Calculated properties

Formula	Space group	Functional	net magnetization [μB/atom]
CoBe4C	Cmcm	GGA-PBE	0.13
orthorhombic V$_3$CAs	No. 63	r²SCAN	0.00
tetragonal LiCo$_2$O$_4$	No. 141	r2SCAN+U	0.00
CaCdSn	F-43m	r²SCAN	0.00